{"formula": "ordered WSe₀.₅S₁.₅", "sg": "No. 187", "xc": "r2SCAN+D4", "shear modulus [GPa]": 32, "Young's modulus E [GPa]": 80}
{"formula": "TlAuS", "sg": "C2/m", "xc": "r2SCAN meta-GGA", "shear modulus [GPa]": 4, "Young's modulus E [GPa]": 12}
{"formula": "TlCoO₃", "sg": "No. 62", "xc": "r2SCAN+U", "shear modulus [GPa]": 104, "Young's modulus E [GPa]": 269}
{"formula": "Ta₃W₄GeSi₁₃", "sg": "No. 5", "xc": "r2SCAN+rVV10", "shear modulus [GPa]": 178, "Young's modulus E [GPa]": 420}
{"formula": "Cs₄HgCdSn₂", "sg": "No. 2", "xc": "r2SCAN+rVV10", "shear modulus [GPa]": 4, "Young's modulus E [GPa]": 11}
{"formula": "CuNOF4", "sg": "P21/m", "xc": "r2SCAN+rVV10", "shear modulus [GPa]": 20, "Young's modulus E [GPa]": 53}
{"formula": "Ta2Mo4C3N3", "sg": "P-62m", "xc": "r2SCAN meta-GGA", "shear modulus [GPa]": 260, "Young's modulus E [GPa]": 629}
{"formula": "CuInSn₂S₄", "sg": "No. 14", "case": "spin-paired calculation", "xc": "r2SCAN+rVV10", "shear modulus [GPa]": 24.4, "Young's modulus E [GPa]": 61.7}
{"formula": "LuScGe₂", "sg": "No. 59", "xc": "r2SCAN meta-GGA", "shear modulus [GPa]": 63, "Young's modulus E [GPa]": 154}
{"formula": "PbSbPS", "sg": "No. 160", "xc": "r2SCAN meta-GGA", "shear modulus [GPa]": 23, "Young's modulus E [GPa]": 57}
{"formula": "Ba2OS", "sg": "R-3m", "xc": "r2SCAN+rVV10", "shear modulus [GPa]": 27, "Young's modulus E [GPa]": 71}
{"formula": "Ca₈Mg₂NiPt", "sg": "No. 89", "xc": "r2SCAN meta-GGA", "shear modulus [GPa]": 12, "Young's modulus E [GPa]": 31}
{"formula": "WRu6Ir", "sg": "P-6m2", "xc": "r2SCAN meta-GGA", "shear modulus [GPa]": 211, "Young's modulus E [GPa]": 525}
{"formula": "chalcopyrite lithium indium telluride", "xc": "r2SCAN meta-GGA", "shear modulus [GPa]": 12, "Young's modulus E [GPa]": 31}
{"formula": "Sc₄Zr₅", "sg": "No. 166", "xc": "r2SCAN meta-GGA", "shear modulus [GPa]": 40, "Young's modulus E [GPa]": 102}
{"formula": "LaNiC", "sg": "No. 131", "xc": "r2SCAN meta-GGA", "shear modulus [GPa]": 44, "Young's modulus E [GPa]": 117}
{"formula": "Ba₆SrNi₂O₉", "sg": "No. 107", "xc": "r2SCAN+U", "shear modulus [GPa]": 35, "Young's modulus E [GPa]": 92}
{"formula": "ZnSbAsO₆", "sg": "No. 102", "xc": "r2SCAN meta-GGA", "shear modulus [GPa]": 105, "Young's modulus E [GPa]": 268}
{"formula": "CsCu₃O₂", "sg": "No. 164", "xc": "r2SCAN+U", "shear modulus [GPa]": 10, "Young's modulus E [GPa]": 27}
{"formula": "Bi₂SeS₂", "sg": "No. 166", "xc": "r2SCAN+rVV10", "shear modulus [GPa]": 21, "Young's modulus E [GPa]": 52}
{"formula": "γ-bismuth triborate", "sg": "No. 14", "xc": "r2SCAN meta-GGA", "shear modulus [GPa]": 68, "Young's modulus E [GPa]": 155}
{"formula": "BC₂₀BrF₁₄", "sg": "No. 2", "xc": "r2SCAN+D4", "shear modulus [GPa]": 4, "Young's modulus E [GPa]": 10}
{"formula": "Sc₂Hf₄C₇", "sg": "No. 139", "xc": "r2SCAN meta-GGA", "shear modulus [GPa]": 121, "Young's modulus E [GPa]": 302}
{"formula": "YBi₇Mo₄O₂₄", "sg": "No. 1", "xc": "r2SCAN meta-GGA", "shear modulus [GPa]": 44, "Young's modulus E [GPa]": 104}
{"formula": "Ti3P-type Nb₃Si", "sg": "No. 86", "xc": "r2SCAN meta-GGA", "shear modulus [GPa]": 78, "Young's modulus E [GPa]": 205}
{"formula": "GeSiTe₃", "sg": "No. 147", "xc": "r2SCAN+rVV10", "shear modulus [GPa]": 9, "Young's modulus E [GPa]": 24}
{"formula": "Li₃MgSi₄", "sg": "No. 5", "xc": "r2SCAN meta-GGA", "shear modulus [GPa]": 27, "Young's modulus E [GPa]": 70}
{"formula": "Ti₂InC", "sg": "No. 166", "xc": "r2SCAN meta-GGA", "shear modulus [GPa]": 97, "Young's modulus E [GPa]": 234}
{"formula": "BiGaSe₂", "sg": "No. 166", "xc": "r2SCAN+rVV10", "shear modulus [GPa]": 19, "Young's modulus E [GPa]": 52}
{"formula": "nickel stannate", "sg": "No. 148", "xc": "r2SCAN+U", "shear modulus [GPa]": 83, "Young's modulus E [GPa]": 216}
{"formula": "Ti₆CrFe₁₄AlSi₆", "sg": "No. 148", "xc": "r2SCAN meta-GGA", "shear modulus [GPa]": 168, "Young's modulus E [GPa]": 412}
{"formula": "ScSbSe", "sg": "No. 129", "xc": "r2SCAN meta-GGA", "shear modulus [GPa]": 40, "Young's modulus E [GPa]": 98}